HSE06 with spin–orbit coupling gives CaAgSeF in P4/nmm, tetragonal an intrinsic conductivity normalised by the relaxation time τ at 900 K of 3.6e-05 ×10¹⁸ per Ω m s.
HSE06 with spin–orbit coupling predicts that Cu2O in P21/m, monoclinic has a conductivity-to-relaxation-time ratio (undoped, most conductive direction, 300 K) of 0.0018 ×10¹⁸ per Ω m s, a conductivity-to-relaxation-time ratio (undoped, most conductive direction, 600 K) of 0.16 ×10¹⁸ per Ω m s, a conductivity-to-relaxation-time ratio (undoped, most conductive direction, 900 K) of 0.87 ×10¹⁸ per Ω m s, an intrinsic conductivity per relaxation time σ/τ at 300 K along the second most conductive axis of 0.0015 ×10¹⁸ per Ω m s, an intrinsic conductivity per relaxation time σ/τ at 600 K along the second most conductive axis of 0.13 ×10¹⁸ per Ω m s and an intrinsic conductivity per relaxation time σ/τ at 900 K along the second most conductive axis of 0.72 ×10¹⁸ per Ω m s.